{"formula": "cesium lithium tungstate", "sg": "Cc, monoclinic", "xc": "r²SCAN + SOC", "spin splitting of the valence band [meV]": 0.00, "magnitude of the conduction-band spin splitting [meV]": 0.00}
{"formula": "Nb2RuPdSn2", "sg": "I-42d", "xc": "r²SCAN + SOC", "spin splitting of the valence band [meV]": 26, "magnitude of the conduction-band spin splitting [meV]": 15}
{"formula": "P2N7H12Br", "sg": "P-1, triclinic", "xc": "r²SCAN + SOC", "spin splitting of the valence band [meV]": 0.00, "linear-in-k valence-band spin-splitting parameter [eV Å]": 0.00, "magnitude of the conduction-band spin splitting [meV]": 0.00, "spin-splitting coefficient αCB [eV Å]": 0.00}
{"formula": "AlBi2S4Cl", "sg": "C2/m, monoclinic", "xc": "r²SCAN + SOC", "spin splitting of the valence band [meV]": 0.00, "linear-in-k valence-band spin-splitting parameter [eV Å]": 0.00, "magnitude of the conduction-band spin splitting [meV]": 0.00, "spin-splitting coefficient αCB [eV Å]": 0.00}
{"formula": "Be2LiPH2", "sg": "P2_1/m, monoclinic", "xc": "r²SCAN + SOC", "spin splitting of the valence band [meV]": 0.00, "linear-in-k valence-band spin-splitting parameter [eV Å]": 0.00, "magnitude of the conduction-band spin splitting [meV]": 0.00, "spin-splitting coefficient αCB [eV Å]": 0.00}
{"formula": "PaFrB2O6", "sg": "Pmn2_1, orthorhombic", "xc": "r²SCAN + SOC", "spin splitting of the valence band [meV]": 17, "linear-in-k valence-band spin-splitting parameter [eV Å]": 0.14, "magnitude of the conduction-band spin splitting [meV]": 6, "spin-splitting coefficient αCB [eV Å]": 0.07}
{"formula": "Ba2Li2TeO6", "sg": "R-3m, rhombohedral", "xc": "r²SCAN + SOC", "spin splitting of the valence band [meV]": 0.00, "linear-in-k valence-band spin-splitting parameter [eV Å]": 0.00, "magnitude of the conduction-band spin splitting [meV]": 0.00, "spin-splitting coefficient αCB [eV Å]": 0.00}
{"formula": "GaTlSiO4", "sg": "P31c, trigonal", "xc": "r²SCAN + SOC", "spin splitting of the valence band [meV]": 0.00, "magnitude of the conduction-band spin splitting [meV]": 0.00, "spin-splitting coefficient αCB [eV Å]": 0.08}
{"formula": "TiCuNaS3", "sg": "Pnma, orthorhombic", "xc": "r²SCAN + SOC", "spin splitting of the valence band [meV]": 0.00, "linear-in-k valence-band spin-splitting parameter [eV Å]": 0.00, "magnitude of the conduction-band spin splitting [meV]": 0.00, "spin-splitting coefficient αCB [eV Å]": 0.00}
{"formula": "Ba4SbTe2I", "sg": "P2/m, monoclinic", "xc": "r²SCAN + SOC", "spin splitting of the valence band [meV]": 0.00, "linear-in-k valence-band spin-splitting parameter [eV Å]": 0.00, "magnitude of the conduction-band spin splitting [meV]": 0.00, "spin-splitting coefficient αCB [eV Å]": 0.00}
{"formula": "Li5TaO5", "sg": "C2/c", "xc": "r²SCAN + SOC", "spin splitting of the valence band [meV]": 0.00, "linear-in-k valence-band spin-splitting parameter [eV Å]": 0.00, "magnitude of the conduction-band spin splitting [meV]": 0.00, "spin-splitting coefficient αCB [eV Å]": 0.00}
{"formula": "magnesium nickel hydride", "sg": "C2/c, monoclinic", "xc": "r²SCAN + SOC", "spin splitting of the valence band [meV]": 0.00, "linear-in-k valence-band spin-splitting parameter [eV Å]": 0.00, "magnitude of the conduction-band spin splitting [meV]": 0.00, "spin-splitting coefficient αCB [eV Å]": 0.00}